First-principles data

When VPtTe4 (space group P2/m) (-2.4% uniaxial strain along [100]) is calculated with PBE+D3(BJ), the longest distance from Te to its first shell of neighbours is 2.737 Å and the mean transverse strain is 0.727 %.

We ran PBE+D3(BJ) on S3Se2Sn4Te3 (space group Pm, no. 6) (uniaxially strained by -2.4% along [010]) and found that its longest distance from Te to its first shell of neighbours is 2.947 Å and its mean transverse strain is 0.823 %.

When Ge3Sb2S3Te3 (space group Cm) (+1.5% biaxial strain in the (100) plane) is calculated with r2SCAN, the longest distance from Te to its first shell of neighbours is 3.396 Å and the strain normal to the (100) plane is -0.950 %.

We ran PBEsol on NiTe4V (space group P2_1/m, no. 11) (uniaxially strained by +1.2% along [010]) and found that its longest distance from Te to its first shell of neighbours is 2.714 Å and its mean transverse strain is -0.485 %.

When AgCd2FeTe4 (space group Cm, no. 8) (+1% (001) biaxial strain) is calculated with PBE, the longest distance from Te to its first shell of neighbours is 2.886 Å and the strain normal to the (001) plane is -1.228 %.

We ran r2SCAN on Mg6SeTe5 (space group Cmmm, no. 65) (+0.8% (001) biaxial strain) and found that its longest distance from Te to its first shell of neighbours is 3.226 Å and its strain normal to the (001) plane is -0.475 %.

We ran r2SCAN on Cd8Se3Te5 (space group Pm) (-3.6% uniaxial strain along [010]) and found that its longest distance from Te to its first shell of neighbours is 2.843 Å and its mean transverse strain is 1.215 %.

We ran PBE on Hg2Te3Zn (space group Imm2, no. 44) (uniaxially strained by +2% along [010]) and found that its longest distance from Te to its first shell of neighbours is 2.897 Å and its mean transverse strain is -0.609 %.